1. NaCu4Cd7 in P4/mbm, (201) surface: DFT (PBEsol) surface energy per unit area 0.72 J/m²
2. O<sub>7</sub>Sc<sub>2</sub>Si<sub>2</sub> in P4<sub>1</sub>2<sub>1</sub>2, F dopant on an O site: r2SCAN, against HSE06's band edges defect donor level below the conduction band edge 1.21 eV, acceptor ionization energy 5.42 eV, depth of the deepest fluorine defect level 1.21 eV
3. Fe<sub>3</sub>MnPu<sub>4</sub>Si<sub>4</sub> in P-42m: r2SCAN meta-GGA max. atomic moment 4.95 μ_B, μ_0M_s 1.72 T, magnitude of the spin polarization at the Fermi level 48 %, min(E<sub>non</sub>-FM) − E<sub>FM</sub> 13 meV per magnetic atom
4. Ni8OSe15 in Cm: r2SCAN meta-GGA energy above the lowest-energy combination of other phases 64 meV atom⁻¹
5. NbRe<sub>5</sub>Ta<sub>4</sub> in I4/mmm: r2SCAN meta-GGA bulk modulus B 293 GPa
6. Mn2ScTaO6 in R3: r2SCAN+U theoretical bandgap 3.28 eV
7. Lu2YN3 in Immm, (103) surface: r2SCAN meta-GGA surface energy per unit area 1.24 J/m²
8. HfN<sub>2</sub>Sc in P6<sub>3</sub>/mmc: r2SCAN meta-GGA (remark: the magnetic order is undecided) max. atomic moment 0.06 μ_B, μ_0M_s 0.05 T, magnitude of the spin polarization at the Fermi level 21 %
9. BiN<sub>3</sub>Th<sub>3</sub> in C2/m: r2SCAN meta-GGA bulk modulus B 110 GPa
10. (1 0 0)-oriented In<sub>14</sub>NbTe<sub>14</sub> surface in P-1: r2SCAN+rVV10 (remark: may be polar) surface energy per unit area 0.29 J/m²
11. B<sub>6</sub>HfSc<sub>3</sub> in Amm2: r2SCAN meta-GGA shear modulus of elasticity 165 GPa, tensile modulus 377 GPa
12. Na<sub>3</sub>O<sub>4</sub>V in I-42m: r2SCAN meta-GGA net spin moment 0.00 μB/atom
13. (1 2 1)-oriented Ba<sub>3</sub>OPb surface in Imma: r2SCAN meta-GGA (remark: on (121), N next to Ba, H to O) E<sub>ads</sub>(dissociated NH<sub>3</sub>, adjacent fragments, r2SCAN) -0.80 eV
14. MgMoS4 in C2/m: vdW-DF3-opt2 V/N 23.3 A^3/atom
15. Bi<sub>2</sub>Ca<sub>3</sub>O<sub>9</sub>Rb<sub>2</sub> in R32: r2SCAN0 theoretical bandgap 4.33 eV
16. Na2HgGeO4 in Pmn21: r2SCAN meta-GGA crystallographic density D<sub>x</sub> 5.40 g/cc, energy above the lowest-energy combination of other phases 35 meV atom⁻¹, cohesive energy E<sub>c</sub> 3.76 eV per atom